According to LAK on r2SCAN geometries, an O atom (bonded to 1 In and 2 Ga; to 2 In and 2 Ga without the defect; 3.89 Å from the defect) at an O vacancy holding one H (charge +1; as H on metal; the missing O was bonded to 1 In, 1 Ga and 2 Zn; nearest metals Ga at 1.9 Å, Zn at 2.4 Å, Zn at 2.5 Å, In at 2.8 Å and Ga at 3.3 Å) in amorphous InGaZnO4 (cooled at 270 K/ps) (remark: such values missed their lab check; a learned potential made the glass) has an electric quadrupole coupling constant C_Q of the O-17 nucleus of 4.36 MHz.